Simulation summary

compound; symmetry; case; functional; average volume per atom [Å3/atom]
trigonal Al₂As₂GaP; P3m1; -; PET-OMAD-S (machine-learned potential); 22.0
Zn2SnGeO6; R3; -; SevenNet-0 (machine-learned potential); 11.1
Hg3Zn5S8; P3m1; +1% biaxial strain in the (0001) plane; Stillinger-Weber (force field); 21.9
Cd2SSe; R3m; -; PET-OMAD-S (machine-learned potential); 26.4